HSEsol predicts that Y3Bi5O4 [C2] has a volume of 24 Å³/atom.
PBEsol gives Ca2Ge3Ru4SiSr2 [#107] ((001)-plane biaxial strain: +0.8%) a density of states within about 0.4 eV of the Fermi energy of 0.437 states/eV per atom, a ΔE vs. the undeformed cell of 1.340 meV/atom and an average in-plane stress (σxx + σyy)/2 (tensile > 0) of 1.325 GPa.
mBEEF predicts that CdRhScZn3 [#160] has a volume of 16 Å³/atom.
r²SCAN predicts that TiSiC2 [P63mc] (-4.5% biaxial strain in the (10-10) plane, other dimensions held) has a ΔE vs. the undeformed cell of 70.65 meV/atom and an average in-plane stress (σxx + σyy)/2 (tensile > 0) of -23.15 GPa.